Computed values

* gas-phase adduct of Si(OCH$_{3}$)$_{2}$(OH)$_{2}$ with H$_{2}$O preceding protonolysis to Si(OCH$_{3}$)(OH)$_{3}$ and CH$_{3}$OH, singlet state: ωB97X-D3(BJ) H-O bond distance (bond that forms during the reaction) 1.96 Å, MBO of the H–O bond that forms in the reaction 0.04
* RC of the gas-phase protolysis Co(acac)2 + CH$_{3}$CH(CH$_{3}$)OH -> Co(CH$_{3}$CH(CH$_{3}$)O)(acac) + Hacac, quartet; Hacac: acetylacetone (enol), acac: acetylacetonate: ωB97X-D3(BJ) H-O bond distance (bond that forms during the reaction) 1.95 Å, MBO of the H–O bond that forms in the reaction 0.04
* protonolysis reaction RuCl4(g) + HCOOH(g) → Ru(HCOO)Cl3(g) + HCl(g): ωB97X-D3(BJ) length of the reacting H–O bond in the second reactant 0.97 Å, H–O Mayer bond order in the second reactant (reacting bond) 0.95
* the reactant complex of the gas-phase protolysis Co(acac)2 + HN(CH3)2 → Co(N(CH3)2)(acac) + Hacac, quartet; Hacac: acetylacetone (enol), acac: acetylacetonate: ωB97X-D3(BJ) H-O bond distance (bond that forms during the reaction) 2.48 Å, MBO of the H–O bond that forms in the reaction 0.00
* the gas-phase silylation MoO2(acac)2 + SiH2Cl2 → MoO2(SiHCl2)(acac) + Hacac, Hacac: acetylacetone (enol), acac: acetylacetonate: ωB97X-D3(BJ) r(H–O) for the bond formed in the second product 1.01 Å, second-product Mayer bond order for the newly created H–O bond 0.86
* gas-phase reaction Mo(MeCp)(CO)(NO) + C6H5OH → MoH(OC6H5)(MeCp)(CO)(NO), second reactant: a molecular model of a phenolic hydroxyl; surface modeled: an oxidised carbon mask, or a resist: ωB97X-D3(BJ) (remark: the path may end in a higher isomer of the product) product H-O distance for the bond that was broken 3.49 Å, product Mayer bond order for the broken hydrogen–oxygen bond 0.00, r(Mo–H) for the bond formed in the product 1.69 Å, Mo–H Mayer bond order in the product (new bond) 0.77, r(Mo–O) for the bond formed in the product 2.03 Å, Mo–O Mayer bond order in the product (new bond) 0.69
* product-complex minimum on the gas-phase potential energy surface for the protolysis Ta(CH$_{3}$O)$_{5}$ + HI → Ta(CH$_{3}$O)$_{4}$I + CH$_{3}$OH, singlet state: ωB97X-D3(BJ) H-O bond distance (bond that forms during the reaction) 0.97 Å, MBO of the H–O bond that forms in the reaction 0.91